{"formula": "amorphous WO3", "case": "reaction W-O + H2O → W-OH + H-O of one molecule with one W-O bond, at one 1.76 Å bond picked for a low transition state, with the attacked W bonded to 5 O, and the leaving O to 2 W at an angle of 126° to the bond, in the product", "xc": "r²SCAN+rVV10", "remark": "a learned potential made the glass; other bonds change too; its cells are open ones, with large voids", "Bader effective charge of the W being attacked [e]": 3.04, "partial charge (Bader) on the leaving O [e]": -1.32, "AIM charge on the oxygen atom from the reactant molecule [e]": -1.16, "atoms-in-molecules (AIM) net charge of the transferred hydrogen [e]": 0.64}